Simulation summary

* 2×1-reconstructed silicon (001) surface passivated with hydrogen, neutral Bi atom on Si's site, cell area 2.36 nm²: r²SCAN+rVV10 (remark: the dopant has lost some of that site's bonds) Hirshfeld charge of the Bi atom (in the top atomic layer) 0.15 e